{"formula": "clean Si(001)-2×1", "case": "band of the Ge-B stretch of BH2 bonded to two Ge (mixed with the skeletal bend at GeH bonded to B, Ge and two Si; the higher in wavenumber of 2 such; one mode per cell) at the reacting site after the step BH3(g) → BH2* + H* (at the two atoms of one dimer (bare Ge and bare Ge)), 2.4 nm² cell", "xc": "r2SCAN+rVV10", "remark": "the product may have lower forms", "harmonic vibrational frequency [cm-1]": 595, "harmonic vibrational frequency upon H-to-D isotopic substitution [cm-1]": 517}
{"formula": "α-cristobalite SiO2(101) surface with 4.9 single silanol groups per nm²", "case": "band of the O-H stretch of hydrogen-bonded OH bonded to Si (the lower in wavenumber of 2 such; one mode per cell) at the reacting site after the step O-H* + Mo(NtBu)2(NMe2)2 → O-Mo(NtBu)2(NMe2)* + HNMe2, 1.6 nm² cell", "xc": "GGA-PBEsol", "remark": "such values missed their lab check in r2SCAN+rVV10; the product may have lower forms", "harmonic vibrational frequency [cm-1]": 2735}